DFT results

Task: estimate the a collision-limit estimate on CCSD(T)//PBE0-D3(BJ) with Lindemann falloff result for the gas-phase reaction CHCCHCCHCHO → CHCCHCCH + HCO (remark: not checked against measurements).
Answer: decadic logarithm of the maximum rate coefficient in s⁻¹ at 300 °C in 100 Pa of N₂ -7.6

Q: What does a collision-limit estimate on ωB97M(2)//PBE0-D3(BJ) with Lindemann falloff give for the gas-phase reaction MoOI4 → MoI4 + O (remark: not checked against measurements)?
A: The decadic logarithm of the maximum rate coefficient in s⁻¹ at 300 °C in 100 Pa of N₂ is -25.6.